compound	symmetry	case	method	remark	result
Ta5GaSi2	I4/mcm	neutral Si-on-Ga antisite, 32-atom cell	SCAN+rVV10	-	N(E) within ~0.4 eV of E_F 0.278 states/eV per atom
(100) Ga3PAs2 surface	C2, No. 5	thickness t = 5.9 Å	DFT-HSE06	-	ionization potential 5.52 eV
(110) Sc5PdGa4 surface	P4/mmm, No. 123	thickness t = 9.4 Å	DFT-PBEsol	-	surface energy σ 1.38 J m-2
ordered Ta0.8Nb0.2W	P4/mmm, No. 123	-	DFT-PBEsol	without LO-TO splitting	highest Γ-point phonon frequency 245 1/cm
(100) Cs2NiCl5 surface	I4mm, No. 107	thickness t = 10.8 Å	DFT-HSE06	-	magnetic moment per atom 0.12 μB per atom
SrRhPdP2	I-4m2	(100) surface, 8.3 Å film	DFT-PBEsol	-	surface energy σ 0.98 J m-2
Sc4Pt2AuAg	R-3m, No. 166	-	DFT-r2SCAN	-	N(E) within ~0.2 eV of E_F 0.629 states/eV per atom
TaWSe3Te	P3m1	neutral Te-on-W antisite (next to 6 Se), 36-atom cell, from the pure elements	DFT-HSE06	doubtful: it includes the strain energy of another functional's geometry	E_form 4.00 eV
ZrRh2	Pnma	-	DFT-PBEsol	-	K_0 209 GPa
PtN2	Pa-3	Be substituting for N, 1 in 16	DFT-r2SCAN	-	lattice parameter a 4.871 Å; mean shortest interatomic distance from the doping site 1.519 Å; change in cell volume per atom 3.221 %
(001) BaTeSe2 surface	C2/c, No. 15	thickness t = 10.8 Å	HSE12	-	E_vac − E_CBM 3.92 eV
MgY2AlN	P4/mmm, No. 123	N-site O, 1 of 8 replaced	DFT-HSE06	-	energy of substitution -2.36 eV
CuV2F12	P-1, No. 2	2D sheet, 1-layer	rVV10	-	largest local spin magnetic moment μ_spin 0.729 Bohr magnetons
CsNiC2N2Br	I4/mmm	-	optPBE-vdW	doubtful	electron effective mass m* 0.79 m_0
Fe2CoGe	F-43m, No. 216	Co-site Pd, 1 of 8 replaced	vdW-DF2	-	N(E) within ~0.4 eV of E_F 0.717 states/eV per atom; spin polarization around the Fermi energy -11.98 %; M_tot per cell 41.47 Bohr magnetons; largest local spin magnetic moment μ_spin 2.656 Bohr magnetons
Ga3Al4As2Sb5	P1, No. 1	Al-site In (site 3 of 4), 1 of 8 replaced	DFT-r2SCAN	-	lattice parameter a 4.283 Å; lattice parameter b 7.414 Å; cell parameter along the c axis 12.81 Å; average distance from the impurity site to the 4 nearest atoms 2.743 Å; change in cell volume per atom 1.281 %
ordered Cu2ZnSi0.5Ge0.5S4	C2, No. 5	-	DFT-HSE06	-	harmonic average of the effective mass of holes over crystal directions 0.597 m_0
L12 TiIr3	Pm-3m	Ag substituting for Ir, 1 in 24	DFT-r2SCAN	-	energy of substitution 1.65 eV
(10-10) Li4BaBi2 surface	R-3m, No. 166	thickness t = 4.2 Å	PET-OMat-S (machine-learned potential)	doubtful: the cells may differ in a second way, such as a distortion that only some of them made, so their differences needn't come from the stated change	surface energy σ 0.52 J m-2
In3Ga2AlAs6	Pmm2, No. 25	Ga-site Zn, 1 of 4 replaced	DFT-PBEsol	doubtful	energy of substitution 0.65 eV
Co2Ag3Cu	P3m1, No. 156	-	EAM (force field)	without LO-TO splitting	highest Γ-point phonon frequency 252 1/cm
Cr2O3	-	(010)-oriented film, approx. thickness 8 Å, Mn instead of the outermost Cr	DFT-PBEsol	-	calculated band-gap energy 0.00 eV
Mg3TiRh4	P4/mmm, No. 123	Rh-site Pd, 1 of 16 replaced	DFT-r2SCAN	-	lattice parameter a 4.347 Å; cell parameter along the c axis 6.200 Å; average distance from the impurity site to the 14 nearest atoms 2.858 Å; change in cell volume per atom 0.345 %
TaSe4	P4/mcc, No. 124	-	DFT-r2SCAN	-	average volume per atom 22.9 Å³ per atom
VPt2Pd6	Fmmm, No. 69	neutral Pt vacancy, 27-atom supercell, referenced to the pure elements	DFT-HSE06	doubtful: it includes the strain energy of another functional's geometry	E_form 1.31 eV
Rh3AuZn4	Pmmm, No. 47	Zn-site Li (next to 4 Au and 4 Rh), 1 of 16 replaced	DFT-r2SCAN	-	energy of substitution 0.01 eV
BaMgAg2V2O8	P-3, No. 147	vanadium-site Zr, 25% Zr doping	DFT-r2SCAN	-	M_tot per cell 1 Bohr magnetons; largest local spin magnetic moment μ_spin 0.312 Bohr magnetons
ZrPd2Cu	I4/mmm, No. 139	-	EAM (force field)	doubtful: it relaxed to a cell whose proportions differ from the given one's by over 8%	average volume per atom 16.1 Å³ per atom
(100) Nb3MoRu2 surface	Cmmm, No. 65	thickness t = 8.9 Å	r²SCAN-L	doubtful: it includes the strain energy of another functional's geometry	surface energy σ 2.38 J m-2
(010) CuAlSTe surface	Cc, No. 9	thickness t = 7.9 Å	DFT-HSE06	-	E_vac − E_CBM 3.50 eV
Ti4InSnC2	P-6m2	(11-20) surface, 4.7 Å film	DFT-PBEsol	-	calculated band-gap energy 0.00 eV
TiCl2	Fmm2	sheet, 2 layers	HSE06+D3	-	E_vac − E_CBM 3.06 eV